Simulation summary

With DFT (PBEsol), we obtain for monoclinic Al₄Ga₂P₃As₃ [Pm] ((001)-plane biaxial strain: -0.5%) a calculated band gap Eg of 1.1 eV.

Calculations on monoclinic TaAgLi₂SeS₃ [Cm] (50% unlike-species pairs, Cm ordering) with PBE0 yield a calculated band gap Eg of 1.9 eV.

With DFT-LDA, we obtain for orthorhombic Sn₃Pd₂Co₆Sb [Pmm2] a calculated band gap Eg of 0.0 eV.

Calculations on Cs2KYBr6 [Fm-3m] (+2.4% biaxial strain in the (001) plane) with evGW0@PBEsol yield a calculated band gap Eg of 6.7 eV.